Calculated properties

stannite-type CuZn$_{2}$GaSe$_{4}$
functional: HSE06+D3
computed min. direct gap: 1.95 eV
computed band gap including spin-orbit coupling: 1.87 eV
density: 5.55 g cm⁻³
energy relative to the most stable decomposition products: 3 meV atom⁻¹

clinopyroxene CaZnGe2O6 (space group C2/c)
functional: HSE06 hybrid DFT
computed min. direct gap: 4.70 eV
density: 4.76 g cm⁻³
energy relative to the most stable decomposition products: 18 meV atom⁻¹

CuCdAlS$_{3}$ (space group C222$_{1}$, no. 20)
functional: HSE06 hybrid DFT
computed min. direct gap: 2.47 eV
computed band gap including spin-orbit coupling: 2.46 eV

CuAu-I ordered InGaAs2 (space group P-4m2)
functional: HSEsol
computed min. direct gap: 0.70 eV
computed band gap including spin-orbit coupling: 0.58 eV
density: 5.59 g cm⁻³
energy relative to the most stable decomposition products: 22 meV atom⁻¹
lab value: Ga0.5In0.5As (alloy, F-43m): band gap = 0.75 eV, band gap = 0.72 eV (polycrystal, 300 K, direct, n = 5e16 to 2.5e18 cm-3, photoconductivity)

Na$_{2}$SnF$_{6}$ (space group P4$_{2}$/mnm, no. 136)
functional: HSE06 hybrid DFT
computed min. direct gap: 7.67 eV
computed band gap including spin-orbit coupling: 7.67 eV
density: 3.50 g cm⁻³
energy relative to the most stable decomposition products: -66 meV atom⁻¹
lab value: Na2SnF6 (tetragonal): density = 3.64 g/cm³

AgZn$_{2}$GaSe$_{4}$ (space group I-42m, no. 121)
functional: HSE06 hybrid DFT
computed min. direct gap: 1.89 eV
computed band gap including spin-orbit coupling: 1.79 eV

GeSiS3 (space group P21/c)
functional: HSE06 hybrid DFT
computed min. direct gap: 2.90 eV

MgZn$_{4}$S$_{5}$ (space group I-4, no. 82)
functional: HSE06 hybrid DFT
computed min. direct gap: 3.59 eV